DFT results

TiNi2Si2 (I4/mmm) by r2SCAN → formation energy -0.65 eV/atom
CaZrSe2 (P63/mmc) by MS1 → formation energy -1.59 eV/atom
CaCdAg4S4 (C2/m) by PBEsol → formation energy -0.54 eV/atom
HfRu3N4 (Pm-3m) by HSE06 (remark: doubtful: it includes the strain energy of another functional's geometry) → formation energy 0.02 eV/atom
ScZn2Si (P4/mmm) by PBEsol → formation energy -0.44 eV/atom
NbTe2IBr (P-1) by r²SCAN+SOC (remark: doubtful: it includes the strain energy of another functional's geometry) → formation energy -0.66 eV/atom
In7P2As2Sb3 (R3m) by LDA (remark: doubtful: it includes the strain energy of another functional's geometry) → formation energy -0.10 eV/atom
TiSSe (P-3m1) by vdW-DF3-opt2 → formation energy -1.35 eV/atom
ScPdNiIn (F-43m) by PBEsol → formation energy -0.64 eV/atom
InGaAl2P4 (I-4) by LDA (remark: doubtful: it includes the strain energy of another functional's geometry) → formation energy -0.45 eV/atom
YSc2GaO (P4/mmm) by r²SCAN+rVV10 → formation energy -1.64 eV/atom
ordered ZnI0.5Br1.5 (P-4m2) by r2SCAN → formation energy -0.42 eV/atom